According to HSE06, BeGeAs2 (space group Pca2_1) has a theoretical least direct gap of 1.26 eV, a theoretical band gap with spin-orbit coupling of 1.15 eV, a density of 4.88 g/cm³ and an energy above competing phases of 5 meV/atom.

At the a learned potential, on slabs that it relaxed and DFT didn't level, Ti5TaBi2 (space group P4/mmm) (face: (0 0 1)) shows a mean surface energy of the equilibrium shape, from slabs that a learned potential relaxed and DFT didn't of 1.46 J/m², a share of the equilibrium shape on its main form of face, from slabs that a learned potential relaxed and DFT didn't of 41 %, a flatness of the equilibrium shape, from slabs that a learned potential relaxed and DFT didn't of 1.18, an elongation of the equilibrium shape, from slabs that a learned potential relaxed and DFT didn't of 1, a sphericity of the equilibrium shape, from slabs that a learned potential relaxed and DFT didn't of 0.91 and a share of the equilibrium shape on {001}, from slabs that a learned potential relaxed and DFT didn't of 28 %.